Simulation summary

compound & symmetry & system & method & remark & result \\
\hline
YAlTeO6 & P-31c & O vacancy & r²SCAN with HSE06 band edges & further charges may be stable & transition level ε(2+/+) measured from the VBM 2.20 eV; transition level ε(2+/+) measured down from the CBM 3.44 eV; transition level ε(+/0) measured from the VBM 2.43 eV; transition level ε(+/0) measured down from the CBM 3.21 eV \\
Cu2Ga2TeS3 & No. 5 & substitutional fluorine on the sulfur site, 4c site (0.25, 0.28, 0.75) & hybrid DFT (HSE06) & - & transition level ε(+/−) measured from the VBM 1.21 eV; transition level ε(+/−) measured down from the CBM 0.56 eV \\
Mg4Te3S & No. 31 & missing tellurium atom, Wyckoff position 2a (0, 0.16, 0.61) & r²SCAN+rVV10 with HSE06 band edges & further charges may be stable & transition level ε(2+/0) measured from the VBM 1.88 eV; transition level ε(2+/0) measured down from the CBM 1.46 eV; transition level ε(0/−) measured from the VBM 2.95 eV; transition level ε(0/−) measured down from the CBM 0.39 eV \\
Bi6TeO12 & No. 148 & substitutional tin on the bismuth site & hybrid DFT (HSE06) & - & transition level ε(+/−) measured from the VBM 2.23 eV; transition level ε(+/−) measured down from the CBM 1.29 eV \\